Computed values

B2 C1 S1 (space group I4̄2d, No. 122) was studied in mTASK, where its hole effective mass (harmonic mean over directions) equals 0.306 m₀.
Be1 Cd1 S1 Se1 (space group Pmn2₁, No. 31) was studied in r2SCAN, where its hole effective mass (harmonic mean over directions) equals 0.505 m₀ and its maximum zone-centre vibrational frequency of the computational cell equals 566.1 1/cm.
Cs1 Ga1 Se2 (space group C2, No. 5) was studied in PBEsol, where its hole effective mass (harmonic mean over directions) equals 1.140 m₀, its modulus of rigidity (Hill average) equals 4.57 GPa, its aggregate Young's modulus Y (VRH) equals 12.15 GPa, its Poisson's ratio (Voigt–Reuss–Hill average) equals 0.331 and its polycrystalline longitudinal sound velocity equals 2.135 km/s.
Within r2SCAN, Cu2CoIrS4 (space group Pm) (remark: doubtful) is found to have a hole effective mass (harmonic mean over directions) of 1.312 m₀.
AgIn3As2Te2 (space group P-4m2) was studied in TASK, where its hole effective mass (harmonic mean over directions) equals 0.125 m₀.
Zn3AsBrCl2 (space group Pm) was studied in PBEsol, where its hole effective mass (harmonic mean over directions) equals 0.287 m₀, its modulus of rigidity (Hill average) equals 12.51 GPa, its aggregate Young's modulus Y (VRH) equals 32.51 GPa, its maximum zone-centre vibrational frequency of the computational cell equals 300.2 1/cm, its energy relative to the composition-weighted average of Zn₃AsCl₃ and Zn₃AsBr₃ in their Pm forms equals 6.066 meV per atom and its Poisson's ratio (Voigt–Reuss–Hill average) equals 0.300.
Within r2SCAN+SOC, Ba1 Na4 P2 (space group R3̄m, No. 166) is found to have a hole effective mass (harmonic mean over directions) of 0.872 m₀.
Within LAK, Cd1 O6 Si1 Te1 (space group P312, No. 149) (remark: doubtful) is found to have a hole effective mass (harmonic mean over directions) of 1.258 m₀.
Bi2 O8 Sb1 V1 (space group I4̄, No. 82) was studied in PBEsol, where its hole effective mass (harmonic mean over directions) equals 1.219 m₀ and its maximum zone-centre vibrational frequency of the computational cell equals 773.6 1/cm.
Ag1 As1 Mg1 S4 (space group I4̄, No. 82) was studied in PBEsol, where its hole effective mass (harmonic mean over directions) equals 1.454 m₀, its modulus of rigidity (Hill average) equals 17.74 GPa, its aggregate Young's modulus Y (VRH) equals 45.56 GPa, its C11 equals 57.17 GPa and its C12 equals 35.35 GPa.
Na8Se3S (space group Pm-3m) was studied in optB88-vdW, where its hole effective mass (harmonic mean over directions) equals 0.808 m₀.
Within r2SCAN, As3 Be2 P1 Si2 (space group C2, No. 5) is found to have a hole effective mass (harmonic mean over directions) of 0.248 m₀, a maximum zone-centre vibrational frequency of the computational cell of 568.3 1/cm and an energy relative to the composition-weighted average of BeSiP₂ and BeSiAs₂ in their I4̄2d forms of 3.889 meV per atom.
Al4 As1 P2 Sb1 (space group P3m1, No. 156) was studied in PBEsol, where its hole effective mass (harmonic mean over directions) equals 0.275 m₀, its modulus of rigidity (Hill average) equals 37.22 GPa, its aggregate Young's modulus Y (VRH) equals 95.25 GPa, its C11 equals 127.2 GPa and its C12 equals 49.19 GPa.
Within r2SCAN, Ga1 O3 Y1 (space group Pcca, No. 54) is found to have a hole effective mass (harmonic mean over directions) of 0.924 m₀.
Rb2Li3I5 (space group C2/m) was studied in PBEsol, where its hole effective mass (harmonic mean over directions) equals 0.880 m₀, its modulus of rigidity (Hill average) equals 6.29 GPa, its aggregate Young's modulus Y (VRH) equals 16.17 GPa, its maximum zone-centre vibrational frequency of the computational cell equals 310.2 1/cm, its Poisson's ratio (Voigt–Reuss–Hill average) equals 0.286 and its polycrystalline longitudinal sound velocity equals 2.316 km/s.
Au2ZnSiSe2Te2 (space group C2) was studied in TASK (remark: doubtful), where its hole effective mass (harmonic mean over directions) equals 0.764 m₀.